1. the reaction NH3* + Cl* → NH2* + HCl* on Mo(321) precovered with 7.2 Cl per nm², 1.11 nm² cell: RPBE//rev-vdW-DF2 (remark: not checked against measurements) reaction energy (each species adsorbed separately) 1.12 eV
2. bcc W Σ3 (111)[1-10] symmetric tilt GB with Al at the boundary, 1.44 at/nm² of solute: DFT (PBEsol) (remark: the same calculation in r2SCAN missed its lab check) segregation energy from its most stable site in bulk W (negative if bound) (most stable site) -0.31 eV
3. Q³ α-cristobalite SiO2(101) surface (4.9 SiOH nm⁻²), band of the bend of OH bonded to Si (mixed with the Si-O stretch of OH bonded to Si; motion of the slab's own bonds; 2 modes per cell) at the reacting site before the step O-H* + SiMe2(NMe2)2 → O-SiMe(NMe2)2* + CH4, 1.6 nm² per periodic cell: r2SCAN+rVV10 share of the named motion in the band 62 %
4. N2O adsorbed on Ru(0001) with an Cl precoverage of 5.9 nm⁻², slab cell with a surface area of 1.02 nm²: r2SCAN+rVV10//rev-vdW-DF2 (remark: the same calculation in rev-vdW-DF2 missed its lab check on clean surfaces; an adsorbed state may be short-lived) change in adsorption energy from the clean surface (positive if weaker) 0.67 eV
5. hafnium zirconate (Pc, monoclinic), Ga–N complex (Ga(Hf)–N(O)), polar orthorhombic phase, Hf and Zr in alternate (001) planes, charge +1, spin 1/2, on the O site with 2 Hf and 1 Zr at a mean 2.11 Å, about C1 symmetry, nucleus: O with 2 Zr at 2.03 to 2.16 Å and 1 Hf at 2.10 Å, 2.61 Å from the atom with the most spin: r2SCAN on HSE06 geometries (remark: in a test radical the isotropic part was over 25% off the all-electron value) isotropic ¹⁷O hyperfine coupling a -11.2 MHz, axial ¹⁷O hyperfine coupling b (A∥ = a + 2b) -5.88 MHz
6. iridium (Fm-3m, cubic), cleavage fracture along a (111) sheet of H_i defects, H areal density 7.82 nm⁻², i.e. 1 per 2 in-plane primitive cells, uncharged cell, interlayer spacing 2.22 Å at the cut: r2SCAN meta-GGA rigid separation energy (at a rigid opening of 2.2 Å) 3.218 J/m², rigid separation energy (rigidly separated, far apart) 3.413 J/m²
7. monoclinic HfO2 (P21/c), Ca on Hf's site next to a vacancy of O, on the O site with 3 Hf neighbours at a mean 2.08 Å, net spin 0 μB at charge +2 and 1 μB at charge +1, in a metastable form at charge +2: HSE06 hybrid DFT (remark: may be a broken-symmetry spin state; one charge is never the lowest (negative U); such values missed their lab check) effective phonon energy (charge +2, along the +2/+1 configuration coordinate) 25 meV, relaxation energy (charge +1, from the geometry of charge +2) 1.28 eV, Huang Rhys factor (charge +1, from the geometry of charge +2) 38, effective phonon energy (charge +1, along the +2/+1 configuration coordinate) 28 meV, emission width at 0 K (electron capture at charge +2) 0.54 eV
8. α-Al2O3(0001) bearing 15.3 bridging OH per nm² (hydroxylated), reaction O-H* + (O)2InMe* → (O)3In* + CH4 (later ligand exchange; following O-H* + InMe3 → O-InMe2* + CH4 and then O-H* + O-InMe2* → (O)2InMe* + CH4; the grafted In is bonded to two O and one OH of the surface), A_cell = 1.37 nm²: rev-vdW-DF2//r2SCAN+rVV10 (remark: not checked against measurements) reaction energy (to the separated products) 1.35 eV, reaction energy (to the adsorbed products, before desorption) 1.14 eV, desorption energy of the gaseous product 0.21 eV
9. wurtzite gallium(III) nitride, F–S complex (F(N)–S(N)), N↑ − N↓ equivalent to 1 μB at q = +2 and 0 μB at q = +1: HISS + one-dimensional multiphonon theory with HSE06 coupling (remark: one charge is never the lowest (negative U); the pair isn't bound at some charges; such values missed their lab check badly, and real capture can be far faster) direct multiphonon capture cross-section at 300 K (hole capture at charge +1) 2.1e-19 cm²
10. bixbyite indium sesquioxide, Hf–O complex (Hf(In)–O(i)), charge 0, spin 1/2, on the In site with 6 O at a mean 2.19 Å, about C1 symmetry, nucleus: O with 1 Hf at 2.01 Å, 1 O at 2.09 Å and 1 In at 2.10 Å, part of the defect and with the most spin: r2SCAN on HSE06 geometries (remark: this charge is never the stable one) quadrupole coupling eQVzz/h of ¹⁷O -8.90 MHz, net spin on the atom (in its Voronoi cell) 0.547 electrons
11. a shorted capacitor of wurtzite Al0.67Sc0.33N (0001) between Ti-ended TiN(111) electrodes, 8 cation planes thick, ordered alloy with zigzag chains of the rarer cation, rock-salt TiN strained to fit the film, abrupt single-domain model, with Hf in place of all the outermost cations at its top interface, polarized away from the top interface: r2SCAN+rVV10 (remark: not checked against measurements; the electrode is strained by up to 5.6%) out-of-plane polarization in the film's middle as a share of the bulk's 106 %
12. the reaction Ti(CH2)(CH3)Cp2* → Ti(CH3)Cp2* + CH2* on Si-terminated C49-TiSi2(021) (axes a < c < b): harmonic transition-state theory on RPBE//rev-vdW-DF2 log10 of the forward rate constant in s⁻¹ (200 °C) 3.9, log10 of the forward rate constant in s⁻¹ (300 °C) 5.4, log10 of the forward rate constant in s⁻¹ (400 °C) 6.4, log10 of the backward rate constant in s⁻¹ (300 °C, per site at unit coverages) 5.4
13. zinc-blende AlAs (F-43m), He migration by the interstitial mechanism, path: the lowest for long-range travel, charge 0: DFT (PBEsol) (remark: not checked against measurements) migration barrier 0.66 eV, migration volume (positive if pressure raises the barrier) 2.7 Å³, slope of the migration barrier with tensile biaxial strain in the (001) plane -12 meV/%, slope of the migration barrier with tensile strain under uniaxial stress along [110] (minimum over orientations) -22 meV/%, slope of the migration barrier with tensile strain under uniaxial stress along [110] (maximum over orientations) 10 meV/%
14. monoclinic ZrO2 (P21/c), Ga on Zr's site, net spin 3 μB at charge +2 and 2 μB at charge +1: HSE06 hybrid DFT (remark: the same atoms are lower as another defect; the host also self-traps holes; such barriers missed their lab check, and real ones can be far lower) classical capture barrier from the configuration-coordinate curves (hole capture at charge +1) 0.15 eV
15. amorphous Ga-Zn-O with Ga:Zn = 2:1, Ga atom (bonded to 4 O; 2.66 Å from the defect) at interstitial H (charge +1; as a hydroxyl; nearest metals Ga at 2.3 Å, Ga at 2.5 Å, Ga at 2.5 Å, Ga at 2.7 Å and Zn at 2.8 Å): r2SCAN meta-GGA (remark: not checked against measurements; a learned potential made the glass; includes a lasting rearrangement of the glass; without the cell's charged background, about 0.2 eV higher per unit of positive charge; with the core hole its sign may differ) initial-state Ga 1s binding-energy shift (relative to its element's mean in the defect-free film) 0.06 eV, initial-state Ga 1s binding-energy shift (relative to the same atom without the defect) -0.07 eV
16. amorphous In-Zn-O with In:Zn = 1:5, O atom (neighbours Zn at 1.90 Å (which has 4 O), Zn at 1.90 Å (4 O), In at 2.09 Å (6 O)), quenched sample no. 3, free of defects, convolved with a 1 eV broadening function, energies calibrated on the observed peak of ZnO: r2SCAN with half a core hole (remark: not checked against measurements; a learned potential made the glass) peak cross-section of the O K-edge absorption (1st of 3 peaks) 0.87 Mb, peak cross-section of the O K-edge absorption (2nd of 3 peaks) 0.98 Mb, peak cross-section of the O K-edge absorption (3rd of 3 peaks) 0.45 Mb
17. cubic yttrium(III) oxide, interstitial O (O(i)), N↑ − N↓ equivalent to 1 μB at q = -1 and 0 μB at q = -2: HSE06 hybrid DFT (remark: one charge is never the lowest (negative U); such barriers missed their lab check, and real ones can be far lower) classical capture barrier from the configuration-coordinate curves (electron capture at charge -1) 0.65 eV, Marcus capture barrier (electron capture at charge -1) 1.09 eV
18. CFO on Rh(100): RPBE//rev-vdW-DF2 (remark: the same calculation in rev-vdW-DF2 missed its lab check) formation energy (against H2O(g), CH4(g), HF(g) and H2(g)) 2.13 eV
19. polar orthorhombic (Pca21) Hf0.5Zr0.5O2 with Ca on 3.12% of the cation sites, compensating vacancies on 1.56% of the O sites and uncompensated vacancies on 1.56% of the O sites, stress-free, one quasi-random Zr16Hf15CaO62 cell, single domain, axis 1 the long one and 3 along the polarization as counted from fluorite: DFT (PBEsol) (remark: not checked against measurements) elastic constant C44 78 GPa, elastic constant C55 78 GPa, elastic constant C66 113 GPa
20. rutile GeO2 (P42/mnm), N on O's site, net spin 0 μB at charge +5 and 1 μB at charge +4, in a metastable form at charge +5: HSE06 hybrid DFT (remark: it has rearranged away from the named sites; the same atoms are lower as another defect; an unsure charge correction; such barriers missed their lab check, and real ones can be far lower) Marcus capture barrier (electron capture at charge +5) 0.70 eV, classical capture barrier from the configuration-coordinate curves (hole capture at charge +4) 0.41 eV, Marcus capture barrier (hole capture at charge +4) 0.40 eV
21. otherwise H-terminated Si0.25Ge0.75(001)-(2×1), band of the symmetric Si-B stretch of BH2 bonded to two Si (one mode per cell) at the reacting site after the step B2H6(g) → BH3* + BH3(g) (at the two atoms of one dimer (bare Si and bare Si)), 2.5 nm² per periodic cell: rev-vdW-DF2 (remark: the product may have lower forms) harmonic wavenumber 572 cm-1
22. tetragonal (P42/nmc) Hf0.75Zr0.25O2 with Ge on 6.25% of the cation sites, stress-free, one quasi-random Hf23Zr7Ge2O64 cell: r2SCAN meta-GGA (remark: the same calculation in r2SCAN+rVV10 missed its lab check; the tetragonal cell is distorted, and is tetragonal only on average; the cell is held, and may deform if free) mean static permittivity (at fixed strain) 46.1, lowest principal static permittivity (at fixed strain) 18.8, middle principal static permittivity (at fixed strain) 52.3, highest principal static permittivity (at fixed strain) 67.1
23. perovskite SrTiO3/SrHfO3 (001) superlattice, alternating 1 and 3 cation layers, stress-free, SG Pc (No. 7), pseudocubic a ≤ b, single-domain, T = 0 K, clamped lattice: DFT-LDA (remark: not checked against measurements; the cell is polar, so this may be a frozen ferroelectric's response; omits the quantum motion that keeps real SrTiO3 non-polar) permittivity between fields of ±1 MV/cm (normal to the layers) 37.7, polarization induced by 1 MV/cm (normal to the layers, in the stiffer sense) 3.24 μC/cm², energy density stored at 1 MV/cm (normal to the layers, in the stiffer sense) 1.61 J/cm³, polarization induced by 1 MV/cm (normal to the layers, in the softer sense) 3.26 μC/cm², energy density stored at 1 MV/cm (normal to the layers, in the softer sense) 1.63 J/cm³
24. HfSiO4 (I41/amd), Ti on Hf's site next to interstitial H, charge 0, spin 1/2, about C1 symmetry, nucleus: O with 1 Si at 1.62 Å, 1 Hf at 2.11 Å and 1 Ti at 2.17 Å, 2.17 Å from the atom with the most spin: r2SCAN on HSE06 geometries (remark: the sign means little, as η is near 1) quadrupole coupling eQVzz/h of ¹⁷O -2.74 MHz
25. ε-TaN(10-11) surface reaction Ta(NH)I4(ad) + H(ad) → Ta(NH)I3(ad) + HI(ad) (N termination): r2SCAN+rVV10//rev-vdW-DF2 (remark: this method puts whole depositions too far uphill; a pose with a barely broken bond is lower) reaction energy (each species adsorbed separately) 2.40 eV
26. Y–O bond cleavage in Y(OH)F(H2O)-OY(OH)2(H2O) (a cluster model of Y2O3) by HF together with H3O⁺ in aqueous solution, 3 additional explicit water molecules, 1 M pre-associated etchant, alternative to the lowest pathway found, incoming group binds to the metal first: PBE0-D3(BJ)/SMD//B3LYP-D4 (remark: this method missed its lab check; the metal has fewer neighbors than in many solids, so may react far more easily than its film; the metal may hold too few waters; ωB97M-V's barriers on metals are below measured ones; forms with a further bridge, which can be much lower, were left out) Gibbs energy barrier at 25 °C (largest rise from the reactants or any minimum reached first) 52.6 kJ/mol
27. anatase TiO2 with 1 Nd for Ti and 1 Ta for Ti in 16 formula units, lowest arrangement found, stress-free, space group Pm, the ideal anatase cell's axes a ≤ b, single domain at 0 K and fixed strain: DFT-LDA (remark: the same calculation in r2SCAN+rVV10 missed its lab check; a very soft mode makes the permittivity uncertain along one axis; functionals disagree over twofold along one direction; functionals disagree on whether it's polar; the cell is polar, so this may be a frozen ferroelectric's response) mean static permittivity 129, static permittivity along a 37.8, static permittivity along b 325, static permittivity along c 23.8
28. a CuInP2S6-type monolayer of CuInP2Se6, at +1% biaxial strain, relaxed from a polar start, dipole pointing up: DFT (PBEsol) (remark: not checked against measurements) valence band maximum relative to the vacuum above -5.452 eV, conduction band minimum relative to the vacuum above -4.491 eV
29. perovskite BaTiO3 supercell of 8 formula units with 1 Ti replaced by In and another 1 by Ta, lowest-energy configuration found, zero stress, space group Cm, pseudocubic axes with a ≤ b ≤ c: PBEsol on r2SCAN+rVV10 geometries (remark: not checked against measurements) mean Born effective charge of Ta along a 7.88 e, mean Born effective charge of Ta along b 7.88 e, mean Born effective charge of Ta along c 6.54 e, mean Born effective charge of In along a 4.22 e, mean Born effective charge of In along b 4.22 e, mean Born effective charge of In along c 4.09 e
30. reaction of H3PO4 with Ge(OH)3–OGe(OH)3 (model compound for GeO2) that cleaves the Ge–O linkage in aqueous solution, 2 additional explicit water molecules, 1 M etchant, associative mechanism: LC-ωPBE-D3(BJ)/SMD//B3LYP-D4 (remark: this method missed its lab check; the change with temperature is unreliable) log10 of the Eyring rate per bond in s⁻¹ (80 °C, 1 mol/L of etchant) 6.0, log10 of the Eyring rate per bond in s⁻¹ (160 °C, 1 mol/L of etchant) 5.0
31. gas-phase dissociation Ru(acac)2(cod) → Ru(acac)2 + cod, acac: acetylacetonato, cod: 1,5-cyclooctadiene: PBE0-D3(BJ)//ωB97X-D3(BJ) (remark: not checked against measurements) bond dissociation energy at 0 K 2.17 eV
32. amorphous phase of In-Ga-Zn-O with 5:1:6 cation stoichiometry, O atom (bonded to 1 In, 1 Ga and 1 Zn; 3.04 Å from the defect) at interstitial H (charge +1; as a hydroxyl; nearest metals Zn at 2.4 Å, Ga at 2.6 Å, Zn at 2.6 Å, Zn at 2.7 Å and In at 2.8 Å): HSE06 on r2SCAN geometries (remark: such values missed their lab check; a learned potential made the glass) quadrupole coupling C_Q of ¹⁷O 5.01 MHz